Calculated properties

HSE06 hybrid DFT gives cubic TiMoNiAl in F-43m, no. 216 an elastic constant C44 of 50.92 GPa, a Poisson's ratio (Hill average) of 0.354, a longitudinal speed of sound in a polycrystal of 5.996 km/s, a transverse speed of sound in a polycrystal of 2.849 km/s and an elastic Debye temperature of 396.9 K.
PET-OMat-S (machine-learned potential) predicts that hexagonal Ti<sub>6</sub>ZnAs<sub>2</sub> in P-62m, no. 189 has an elastic constant C44 of 80.51 GPa, a Poisson's ratio (Hill average) of 0.277, a longitudinal speed of sound in a polycrystal of 6.215 km/s, a transverse speed of sound in a polycrystal of 3.451 km/s and an elastic Debye temperature of 451.3 K.